Computed values

With MS1, we obtain for orthorhombic zinc silicon nitride in #33 (strained +1.8% in shear between [001] and [100]) a shear stress σs of 1.713 GPa.